Computed values

Task: estimate the GGA-PBE result for the (112̄0) facet of hexagonal TiNbN₂ (P6̄m2) (t_film = 8.7 Å).
Answer: density of states within about 0.2 eV of the Fermi level 0.658 states/eV per atom

Q: What does PW91 give for the (001) surface of TiGeSi (C2/c) (8.7 Å film)?
A: The density of states within about 0.2 eV of the Fermi level is 0.777 states/eV per atom.

Q: What does GGA-PBEsol give for the (110) facet of monoclinic ZrTiSi₄ (C2/m) (t_film = 10.5 Å)?
A: The density of states within about 0.2 eV of the Fermi level is 0.411 states/eV per atom.

Task: estimate the rSCAN result for the (100) facet of MnP-type WP (Pnma) (t_film = 14.2 Å).
Answer: density of states within about 0.2 eV of the Fermi level 0.438 states/eV per atom

Q: What does GGA-PBE give for the (100) facet of perovskite YTiO₃ (Pnma) (t_film = 11.4 Å)?
A: The density of states within about 0.2 eV of the Fermi level is 0.274 states/eV per atom, the spin polarisation near the Fermi level is 92.72 % and the largest spin moment on one atom is 0.577 μB.

Q: What does PBE+D3(BJ) give for an isolated sheet of orthorhombic TiOCl (Pmmn) (N = 2 layers)?
A: The density of states within about 0.2 eV of the Fermi level is 0.528 states/eV per atom.

Q: What does r²SCAN give for the (0001) facet of hexagonal Au₂InGa₂ (P6₃/mmc) (t_film = 12.8 Å)?
A: The density of states within about 0.2 eV of the Fermi level is 0.349 states/eV per atom.

Task: estimate the GGA-PBE result for an isolated sheet of monoclinic SbNbS₄ (P2/m) (N = 3 layers).
Answer: density of states within about 0.2 eV of the Fermi level 0.174 states/eV per atom

Task: estimate the GGA-PBE result for cubic Al (Fm3̄m).
Answer: density of states within about 0.2 eV of the Fermi level 0.391 states/eV per atom and mean Fermi velocity 14.92 10⁵ m/s

Q: What does r²SCAN give for the (001) facet of orthorhombic NbPS (Immm) (t_film = 18.0 Å)?
A: The density of states within about 0.2 eV of the Fermi level is 0.398 states/eV per atom.

Task: estimate the PBE+D3(BJ) result for an isolated sheet of monoclinic TaWSe₄ (Cm) (1L).
Answer: density of states within about 0.2 eV of the Fermi level 0.562 states/eV per atom

Task: estimate the GGA-PBEsol result for a slab model of the (010) surface of InSn (film thickness ~10 Å, {110}-oriented with respect to the parent cubic axes, Tl in place of the outermost In) (remark: doubtful).
Answer: density of states within about 0.2 eV of the Fermi level 0.540 states/eV per atom